Task: estimate the DFT-r2SCAN result for Cu on In's site in InAlP2 (P-4m2).
Answer: nearest-neighbour distance d_NN of Cu (neighbour: P), charge 0 2.33 Å, Δr(Cu) from the lattice site, q = 0 0.01 Å, nearest-neighbour distance d_NN of Cu (neighbour: P), charge -1 2.34 Å, Δr(Cu) from the lattice site, q = -1 0.01 Å, nearest-neighbour distance d_NN of Cu (neighbour: P), charge -2 2.32 Å and Δr(Cu) from the lattice site, q = -2 0.01 Å